Calculated properties

Task: estimate the r²SCAN result for BeGa2Al2O7 (P21).
Answer: magnetic moment 0.00 μB per atom

Task: estimate the r2SCAN+rVV10 result for orthorhombic K16Cd8OTe15 (Pmc21, No. 26).
Answer: magnetic moment 0.00 μB per atom

Q: What does r²SCAN give for tetragonal MnRh2Ga2Al2 (P4mm, No. 99) (remark: the magnetic order is undecided)?
A: The magnetic moment is 0.00 μB per atom.

Task: estimate the r²SCAN result for Ba35PdO36 (Amm2).
Answer: magnetic moment 0.00 μB per atom

Task: estimate the r2SCAN+U result for triclinic FeAlSi4O11 (P1, No. 1).
Answer: magnetic moment 0.00 μB per atom

Task: estimate the r²SCAN result for orthorhombic BeGa2SnAs4 (Pmn21, No. 31).
Answer: magnetic moment 0.00 μB per atom

Q: What does r²SCAN give for hexagonal CsTa3S6 (P63/mcm, No. 193)?
A: The magnetic moment is 0.00 μB per atom.

Task: estimate the r²SCAN result for triclinic Gd4Y12O23 (P1, No. 1) (remark: the magnetic order is undecided).
Answer: magnetic moment 0.00 μB per atom

Q: What does r²SCAN give for monoclinic Sr3Cu3Mn2O4Se3 (Pm, No. 6)?
A: The magnetic moment is 0.01 μB per atom.

Q: What does r²SCAN give for tetragonal Ti4NiAg4 (I4/mmm, No. 139) (remark: the magnetic order is undecided)?
A: The magnetic moment is 0.00 μB per atom.

Q: What does r²SCAN give for tetragonal Sr10Ca2Ga4Al10O32Te (I-4, No. 82)?
A: The magnetic moment is 0.00 μB per atom.

Q: What does r2SCAN+rVV10 give for orthorhombic Sr4Pt (Cmce, No. 64)?
A: The magnetic moment is 0.00 μB per atom.

Q: What does r2SCANh give for monoclinic Ag16Al16GeSe23S8 (P2, No. 3)?
A: The magnetic moment is 0.00 μB per atom.

Q: What does r²SCAN give for tetragonal LiSr2TiN3 (P4/nmm, No. 129)?
A: The magnetic moment is 0.00 μB per atom.

Q: What does r²SCAN give for rhombohedral ThCo3 (R-3m, No. 166) (remark: the magnetic order is undecided)?
A: The magnetic moment is 0.83 μB per atom.

Q: What does r²SCAN give for orthorhombic MgPdAl (Pnma, No. 62)?
A: The magnetic moment is 0.00 μB per atom.